Formula; Symmetry; Case; Method; Calculated minimum direct energy gap [eV]
rhombohedral sulfur; R-3; at 2 GPa; HSE06+D3; 3.166